θ-phase TaN(0001) capped by one monolayer of NH in the next N positions, MoF6 adsorbed, surface cell area 0.89 nm² by transition-state theory on rev-vdW-DF2//r2SCAN+rVV10 (remark: not checked against measurements; includes a rearrangement of the surface; its electronic state is in doubt) -> Arrhenius activation energy of molecular desorption (250 °C) 0.87 eV, log10 of the rate constant of molecular desorption in s⁻¹ (150 °C) 6.2, log10 of the rate constant of molecular desorption in s⁻¹ (250 °C) 8.2, log10 of the rate constant of molecular desorption in s⁻¹ (350 °C) 9.5, log10 of the rate constant of molecular desorption in s⁻¹ (450 °C) 10.4